Simulation summary

Positive charge carriers (holes) in α-aluminum hydride was studied in HSE06 + spin-orbit coupling, where its maximum S²σ/τ at room temperature equals 59 ×10¹⁰ W/(m K² s), its maximum S²σ/τ at 600 K equals 100 ×10¹⁰ W/(m K² s) and its maximum S²σ/τ at 900 K equals 130 ×10¹⁰ W/(m K² s).
Within r²SCAN, TaMnP [Pnma] is found to have a per-axis rms displacement of Ta atoms from equilibrium at 298 K of 0.058 Å, a per-axis rms displacement of Mn atoms from equilibrium at 298 K of 0.060 Å and a per-axis rms displacement of P atoms from equilibrium at 298 K of 0.059 Å.
Within r2SCAN+rVV10, SrAu2S2 [I4_1/amd] is found to have a mean on-site interatomic force constant (IFC) for Sr of 61 N/m, a mean on-site interatomic force constant (IFC) for Au of 120 N/m and a mean on-site interatomic force constant (IFC) for S of 147 N/m.
Experiment gives AgO (P21/c) a density of 7.44 g/cm³ (298 K). Within r²SCAN, tetragonal silver(II) oxide is found to have an energy above the convex hull of 0.0 meV per atom, a cohesive energy Ec of 3.01 eV/atom and a density of 7.65 g cm⁻³.